Simulation summary

With MACE-MPA-0+D3(BJ) (machine-learned potential), we obtain for RbBiH (P-1) a volume of 30.5 Å³/atom.

Calculations on CaY2O2 (I4/mmm) with PBEsol yield a formation energy of -2.36 eV/atom.

Calculations on Sn substituting for Sb in YGa2Sb (P4/mmm) (1 in 8) with r²SCAN yield a density of states within about 0.4 eV of the Fermi level of 0.356 states/eV per atom.

Calculations on the (10-10) surface of CoPt3 (R-3m) (7.8 Å film) with MACE-MPA-0 (machine-learned potential) yield a surface energy of 1.97 J/m2.

Calculations on Y5ScAl4 (P4/mmm) with PBEsol yield a volume of 23.7 Å³/atom.

With TM, we obtain for Fe4Pt3Pd2 (C2/m) (remark: doubtful: it includes the strain energy of another functional's geometry) a formation energy of -0.14 eV/atom.

Calculations on a substitutional sulfur impurity at the selenium site (S_{Se}) (site 1 of 2) in Ge5Se6 (C2/m) (5.56% S-doped) with PBEsol yield a density of states within about 0.4 eV of the Fermi level of 0.409 states/eV per atom.

Calculations on a Ti2AgAl3(010) slab (Cmmm) (thickness t = 12.4 Å) with r2SCAN+SOC yield a density of states within about 0.2 eV of the Fermi level of 0.654 states/eV per atom.

Calculations on IrRh2Al4 (Cmmm) with HSE06 yield a density of states within about 0.4 eV of the Fermi level of 0.285 states/eV per atom, a shear modulus (Hill average) of 84.42 GPa, a Young's modulus (Hill average) of 220.0 GPa, a Poisson's ratio (Hill average) of 0.303, a longitudinal speed of sound in a polycrystal of 6.030 km/s and a transverse speed of sound in a polycrystal of 3.206 km/s.

With PBEsol, we obtain for P substituting for S (site 5 of 8) in Mg3Zn5S8 (P3m1) (1 in 24) a substitution energy of 3.51 eV.

Calculations on a (11-20) film of YHfP2 (around 8 Å in thickness, indices relative to the ordered structure's axes, outermost Y exchanged for Lu) with PBEsol yield a mean distance to the nearest neighbour of 2.568 Å, a height between the outermost atoms of 5.920 Å and a distance from a replaced site to the nearest atom of the rest of the film of 2.626 Å.

Calculations on neutral interstitial boron (B_{i}) in Fe2Pt (Pnma) (24-atom supercell) with HSE06 yield a density of states within about 0.4 eV of the Fermi level of 0.325 states/eV per atom, a spin polarisation near the Fermi level of -29.38 %, a net spin moment of the cell of 52.85 μB and a largest spin moment on one atom of 3.400 μB.